crystal	symmetry	system	theory	result
Hf3NbC2Si2	P3m1	(11-20) surface, 4.8 Å film	optB88-vdW	near-Fermi-level density of states (DOS, window half-width ≈ 0.2 eV) 0.735 states/eV per atom
orthorhombic MnFe2Ni3(010) slab	Amm2	3.4 Å slab	DFT (PBEsol)	near-Fermi-level density of states (DOS, window half-width ≈ 0.2 eV) 1.041 states/eV per atom; spin polarisation near the Fermi level -63.55 %; maximum spin magnetic moment on a single atom 3.829 Bohr magnetons
MgRuGa	-	thin (100)-oriented layer, thickness ≈ 10 Å, indices referred to the ordered cell, Al substituted for the outermost Ga	HISS	near-Fermi-level density of states (DOS, window half-width ≈ 0.2 eV) 0.288 states/eV per atom
monoclinic Hf2V2C3(001) slab	C2/m	5.0 Å slab	HSE06 hybrid DFT	near-Fermi-level density of states (DOS, window half-width ≈ 0.2 eV) 0.588 states/eV per atom